DFT results

Compound & Space group & Theory & Remark & Mean altermagnetic splitting in HSE06 [eV] \\
\hline
ferric oxide & Cmc2_1 & HSE06 & - & 0.026 \\
orthorhombic lanthanum ferrite & Pnma & a study of an altermagnet's splitting in HSE06 (with r2SCAN+U's k-mesh correction) & from a coarse k-mesh & 0.011 \\
FeO3 & C2/m & HSE06 & - & 0.145 \\
Ca2Fe2O5 & Pnma & a study of an altermagnet's splitting in HSE06 (with r2SCAN+U's k-mesh correction) & from a coarse k-mesh & 0.009 \\
O4TcTi & P2/c & a test of r2SCAN+U's magnetic order (no splitting calculated) & not an altermagnet & 0.000 \\
AuCrS2 & P6_3/mmc & a study of an altermagnet's splitting in HSE06 (with r2SCAN's k-mesh correction) & from a coarse k-mesh & 0.026 \\
Ba2FeMnO12Sr2Ta2 & C2/m & a test of r2SCAN's magnetic order (no splitting calculated) & not an altermagnet & 0.000 \\
BiFe2O6Sb & Cm & HSE06 & - & 0.077 \\
molybdenum(III) oxide & P6_322 & HSE06 & - & 0.018 \\
Be2Cu3O5 & P4_2/mmc & HSE06 & - & 0.396 \\
iron(II) titanate & Cc & a study of an altermagnet's splitting in HSE06 (with r2SCAN+U's k-mesh correction) & from a coarse k-mesh & 0.023 \\
bismuth chromite & Ima2 & a study of an altermagnet's splitting in HSE06 (with r2SCAN+U's k-mesh correction) & from a coarse k-mesh & 0.050 \\
barium manganite & P-6m2 & HSE06 & - & 0.006 \\
Br3Cl3Cs2MnTl & I4/mmm & HSE06 & - & 0.173 \\
BeCuO2 & P4_2/mmc & HSE06 & - & 0.254 \\
AsCuFeO5 & Pnma & a test of r2SCAN's magnetic order (no splitting calculated) & not an altermagnet & 0.000 \\
zircon-type neodymium chromate(V) & - & a test of r2SCAN+U's magnetic order (no splitting calculated) & - & 0.000 \\
Fe2Ti2O7 & Cc & HSE06 & - & 0.057 \\
CuCl2 & I-42d & HSE06 & - & 0.017 \\
Ti4O7 & P1 & a test of r2SCAN+U's magnetic order (no splitting calculated) & not an altermagnet & 0.000 \\
Gd3O12Y5 & P1 & a test of r2SCAN's magnetic order (no splitting calculated) & not an altermagnet & 0.000 \\
copper metasilicate & Pmma & a test of r2SCAN's magnetic order (no splitting calculated) & - & 0.000 \\
Fe2LaO6Sb & Cmc2_1 & HSE06 & - & 0.023 \\
cobalt(II) bromide & Pnma & HSE06 & - & 0.024 \\
Ba3Mn3O7 & Cc & HSE06 & - & 0.034 \\
HfMoO4 & C2/m & a test of r2SCAN+U's magnetic order (no splitting calculated) & not an altermagnet & 0.000 \\
Cu4BeO5 & I-4m2 & a test of r2SCAN+U's magnetic order (no splitting calculated) & not an altermagnet & 0.000 \\
Ge2O6V & C2/c & a test of r2SCAN+U's magnetic order (no splitting calculated) & not an altermagnet & 0.000 \\
CuHgO2 & I4_1/a & a study of an altermagnet's splitting in HSE06 (with r2SCAN's k-mesh correction) & from a coarse k-mesh & 0.084 \\
O24Ti15V & P1 & a test of r2SCAN+U's magnetic order (no splitting calculated) & not an altermagnet & 0.000 \\
wurtzite manganese(II) oxide & - & a test of r2SCAN+U's magnetic order (no splitting calculated) & - & 0.000 \\
LuO3Ti & Cc & a test of r2SCAN+U's magnetic order (no splitting calculated) & not an altermagnet & 0.000 \\